Within r2SCAN, MnNi2CuN (P4/mmm) is found to have a magnitude of the Ni quadrupole coupling constant of 10.4 MHz, a Ni NQR frequency ν_NQR (highest line) of 5.60 MHz, a main component Vzz of the EFG tensor at Cu of -2.62 ×10²¹ V/m², an EFG asymmetry parameter η at the Cu site of 0.00, a magnitude of the Cu quadrupole coupling constant of 13.9 MHz and a Cu NQR frequency ν_NQR (highest line) of 6.96 MHz. TlCuScBr6 (C2) was studied in r²SCAN+U+rVV10, where its formation enthalpy equals -1.19 eV/atom.